At the r2SCAN molecular dynamics level, one impact of a neutral 15 eV Ar atom on reconstructed clean β-Si3N4(0001) (normal incidence, aimed 0.1 Å from the highest Si atom, along a line passing 0.10 Å from Si 0.6 Å below the top and 1.66 Å from N at the top, slab at 0 K, depths measured down from the host's highest atom, negative above it) (remark: one trajectory, not a mean) shows a kinetic energy of the projectile (at 68 fs) of 2.12 eV, a kinetic energy of the projectile (at 87.8 fs) of 2.29 eV, a kinetic energy of the projectile (at 106.7 fs) of 2.32 eV and a kinetic energy of the projectile (at 125.1 fs) of 2.31 eV.
According to r2SCAN molecular dynamics, one impact of a neutral 25 eV He atom on fluorinated m-HfO2(-111) slab with F coverage of 18.3 nm⁻² (projectile launched perpendicular to the surface, aimed to miss fluorine at height 1.0 Å by 1.14 Å and hafnium at depth 0.5 Å by 1.30 Å, 0 K substrate, negative depths lie above the highest host atom) (remark: the total energy wasn't well conserved; one trajectory, not a mean) has a kinetic energy of the projectile (at 312.8 fs) of 0.35 eV.
According to r2SCAN molecular dynamics, one impact of a neutral 5 eV H atom on bare Si0.5Ge0.5(100), with buckled dimers (p(2×2)) (incident along the normal, aimed at a point 0.1 Å from the highest Si atom, on a line that passes 0.10 Å from Si 0.9 Å below the top and 1.97 Å from Ge 3.1 Å below the top, slab at 0 K, depths below the host's highest atom, negative above it) (remark: one trajectory, not a mean) has a kinetic energy of the projectile (at 0.3 fs) of 5.14 eV, a kinetic energy of the projectile (at 2.3 fs) of 5.47 eV, a kinetic energy of the projectile (at 4.2 fs) of 6.48 eV, a kinetic energy of the projectile (at 6 fs) of 4.64 eV, a kinetic energy of the projectile (at 6.9 fs) of 0.26 eV and a kinetic energy of the projectile (at 9.1 fs) of 6.11 eV.
According to r2SCAN molecular dynamics, one impact of a neutral 25 eV H atom on bare Si(100), with buckled dimers (p(2×2)) (incident along the normal, on a line that passes 1.79 Å from Si at the top and 0.84 Å from Si 1.4 Å below the top, slab at 0 K, depths below the host's highest atom, negative above it) (remark: the pseudopotentials make the closest collision's repulsion too low; one trajectory, not a mean) has a kinetic energy of the projectile (at 5.6 fs) of 20.36 eV, a kinetic energy of the projectile (at 6.6 fs) of 24.87 eV, a kinetic energy of the projectile (at 19.1 fs) of 24.10 eV, a kinetic energy of the projectile (at 32.2 fs) of 21.60 eV, a kinetic energy of the projectile (at 35.6 fs) of 1.53 eV and a kinetic energy of the projectile (at 45.7 fs) of 13.13 eV.
According to r2SCAN molecular dynamics, one impact of a neutral 25 eV Ar atom on α-quartz SiO2(0001) with 9.7 geminal silanols per nm², after adding 2.8 HCl per nm² (incident along the normal, aimed at a point 0.1 Å from the highest Si atom, on a line that passes 1.83 Å from H 1.2 Å above the top and 1.46 Å from H 0.7 Å above the top, slab at 0 K, at the moment of the greatest force on the projectile) (remark: the total energy wasn't well conserved; one trajectory, not a mean) has a kinetic energy of the projectile of 3.82 eV.
According to r2SCAN molecular dynamics, one impact of a neutral 50 eV Ar atom on self-standing graphene sheet (0° off normal, aimed 0.1 Å from the center of the most open top-layer hollow, initial line of flight 1.32 and 1.36 Å from two top C atoms, T_sub = 0 K, depth w.r.t. the uppermost host atom (+ below, − above)) (remark: one trajectory, not a mean) has a kinetic energy of the projectile (at 41.2 fs) of 0.26 eV, a kinetic energy of the projectile (at 81.8 fs) of 0.25 eV, a kinetic energy of the projectile (at 115.4 fs) of 1.31 eV, a kinetic energy of the projectile (at 137.8 fs) of 1.80 eV, a kinetic energy of the projectile (at 158.7 fs) of 2.00 eV and a kinetic energy of the projectile (at 178.9 fs) of 2.03 eV.
According to r2SCAN molecular dynamics, one impact of a neutral 75 eV Ar atom on bare Ru(0001) (incident along the normal, aimed at a point 0.1 Å from the middle of the widest gap between the top atoms, on a line that passes 1.46 Å from Ru at the top and 1.58 Å from Ru at the top, slab at 0 K, depths below the host's highest atom, negative above it) (remark: one trajectory, not a mean) has a kinetic energy of the projectile (at 0.7 fs) of 75.04 eV, a kinetic energy of the projectile (at 4.1 fs) of 74.96 eV, a kinetic energy of the projectile (at 7.5 fs) of 74.61 eV, a kinetic energy of the projectile (at 10.9 fs) of 73.17 eV, a kinetic energy of the projectile (at 14.4 fs) of 68.13 eV and a kinetic energy of the projectile (at 18.2 fs) of 53.58 eV.
At the r2SCAN molecular dynamics level, one impact of a neutral 25 eV Ar atom on F-covered W(110) (14.2 F nm⁻², added to the bare surface) (incident along the normal, aimed at a point 0.1 Å from the middle of the widest gap between the top atoms, on a line that passes 1.92 Å from F 1.6 Å above the top and 1.74 Å from F 1.2 Å above the top, slab at 0 K, depths below the host's highest atom, negative above it) (remark: one trajectory, not a mean) shows a kinetic energy of the projectile (at 40.9 fs) of 5.45 eV, a kinetic energy of the projectile (at 51.5 fs) of 7.71 eV, a kinetic energy of the projectile (at 61.9 fs) of 8.58 eV, a kinetic energy of the projectile (at 71.9 fs) of 8.92 eV, a kinetic energy of the projectile (at 81.7 fs) of 9.00 eV and a kinetic energy of the projectile (at 91.6 fs) of 9.00 eV.
At the r2SCAN molecular dynamics level, one impact of a neutral 50 eV Ar atom on pristine TiN(100) (along the surface normal, projectile path 0.63 Å from N at the top and 1.49 Å from Ti 0.2 Å down from the top, 0 K slab, depths from the highest atom of the host, negative above it) (remark: one trajectory, not a mean) shows a kinetic energy of the projectile (at 24.6 fs) of 17.54 eV, a kinetic energy of the projectile (at 31.9 fs) of 8.09 eV, a kinetic energy of the projectile (at 93 fs) of 2.02 eV, a kinetic energy of the projectile (at 149.4 fs) of 3.72 eV, a kinetic energy of the projectile (at 174.8 fs) of 7.74 eV and a kinetic energy of the projectile (at 204.8 fs) of 9.13 eV.